{"compound": "1H-CaAlSi", "system": "germanium-for-silicon substitution, 1 in 8", "method": "PBE+D3", "density of electronic states g(E) within roughly 0.4 eV on either side of the Fermi level [states/eV per atom]": 0.333}